DFT results

LaCu4Au8 (No. 139) by r2SCAN -> color coordinate L* 82, a* 3, yellowness (b*) 9, CIE 1976 a,b chroma 9